Formula	Space group	Theory	Imaginary part of the film's refractive index at 365 nm	Thin-film refractive index (n) at λ = 365 nm
double perovskite Sr2ScTaO6	P2_1/c	r2SCAN with the gap of HSE06, with independent particles	0.00	2.12
YMnSi	P4/nmm	r2SCAN, with independent particles	2.12	2.46
YAg3	I4/mmm	r2SCAN, with independent particles	1.79	1.93
Ba2Al3Ge	Pmm2	r2SCAN, with independent particles	2.35	2.42
Hf5C4N	Immm	r2SCAN, with independent particles	1.62	2.78
Sc3Te4	R3m	r2SCAN+rVV10, with independent particles	1.64	2.50
Mg2HgZnS4	Pmn2_1	r2SCAN with the gap of HSE06, with independent particles	0.20	2.63
Ba2O	P4/nmm	r2SCAN, with independent particles	0.49	0.95
Ta3C2	R-3m	r2SCAN, with independent particles	2.40	2.55
Ta2MnAl3	P6_3/mmc	r2SCAN, with independent particles	2.68	2.66
Ti3Fe5P4	Pm	r2SCAN, with independent particles	2.42	2.52
Ho6ErS8	Fm-3m	r2SCAN, with independent particles	0.18	2.03
MnTi2S6	C2/m	r2SCAN with the gap of HSE06, with independent particles	1.27	2.69
TbAu2TlAs2	P-3m1	r2SCAN, with independent particles	2.21	2.60
Mg3Ag5	Cmmm	r2SCAN, with independent particles	2.52	0.68
KPd5	P6/mmm	r2SCAN, with independent particles	2.48	1.22